DFT results

At the r2SCAN+rVV10 level, a single Cu adatom on free-standing pristine graphene under 2% biaxial tensile strain (at the transition state for passing through) (remark: the spin state depends on the k-mesh) shows a Hirshfeld magnetic moment of Cu of 0.09 Bohr magnetons and a net magnetic moment (spin) of 1 Bohr magnetons. At the r2SCAN+rVV10 level, one Cu atom on unsupported 1T-PtSe<sub>2</sub> monolayer with one missing Pt atom (where it lands from above) (remark: the spin state depends on the k-mesh) shows a Hirshfeld magnetic moment of Cu of 0.09 Bohr magnetons and a net magnetic moment (spin) of 1 Bohr magnetons.